DFT results

CuInSn in F-43m, no. 216 was studied in BLYP, where its density of states N(E) averaged over approximately EF ± 0.2 eV equals 0.368 states/eV per atom and its average vF equals 12.03 10⁵ m/s. ordered Pb2CdS1.5Se1.5 in C2/m, no. 12 (+2.25% uniaxial strain along [010], other dimensions held) was studied in M06-HF, where its computed minimum direct band gap equals 5.873 eV. Within r2SCAN, Al3As4B3Sb2 in P3m1, no. 156 is found to have a unit-cell parameter a of 3.811 Å, a unit-cell parameter c of 19.08 Å, a volumetric mass density of 4.543 g cm⁻³, an average nearest-neighbor distance of 2.289 Å, a shortest Sb nearest-neighbour distance of 2.273 Å and a maximum distance from Sb to its first-shell neighbors of 2.523 Å. CoCuO2 delafossite was studied in r2SCAN, where its computed minimum direct band gap equals 1.494 eV. Within PBEsol, HfIrLiPb in F-43m, no. 216 is found to have a direction-averaged hole mass mh (harmonic mean) of 0.585 m_e, a modulus of rigidity (Hill average) of 63.37 GPa, a polycrystalline Young's modulus (Hill) of 165.7 GPa, an elastic modulus C11 of 195.7 GPa and an elastic modulus C12 of 116.9 GPa. Within LDA, SrAg2S2 in P-3m1 is found to have a bulk modulus K of 75 GPa. Within PBEsol, ordered Ga0.4Al0.6As0.6Sb0.4 in Imm2, no. 44 (+1.5% biaxial strain in the (001) plane) is found to have a volume per atom of 25.5 Å^3/atom. AgHfZr in P4/nmm, no. 129 was studied in HSE06, where its formation energy per atom equals -0.02 eV per atom. AsAuMg in P6_3mc, no. 186 was studied in PBEsol, where its density of states N(E) averaged over approximately EF ± 0.2 eV equals 0.199 states/eV per atom, its elastic modulus C11 equals 107.1 GPa, its elastic modulus C12 equals 112.8 GPa, its elastic modulus C13 equals 54.49 GPa, its elastic modulus C33 equals 111.8 GPa and its elastic modulus C44 equals 23.76 GPa. AgF6GaTl2 in P-3m1, no. 164 was studied in PBEsol, where its formation energy per atom equals -1.92 eV per atom. Within SOGGA, AuLaYZn in F-43m, no. 216 (remark: without LO-TO splitting) is found to have a highest phonon wavenumber at q = 0 (without LO–TO splitting) of 134 cm⁻¹. BeSiP2 in I-42d was studied in AFQMC, where its cohesive energy equals 4.290 eV per atom. ordered Bi2Se0.5Te2.5 in R-3m, no. 166 was studied in LDA, where its volume per atom equals 32.1 Å^3/atom. N2Ti3 in R3m, no. 160 (on the lattice of Hf3N2) was studied in HSE06, where its computed VBM–CBM gap equals 0.00 eV. Ag2AuMg4 in R-3m, no. 166 was studied in rev-vdW-DF2, where its density of states N(E) averaged over approximately EF ± 0.2 eV equals 0.285 states/eV per atom. Ba2H2S in P-3m1, no. 164 was studied in r2SCAN, where its electron band mass equals 0.70 m_e.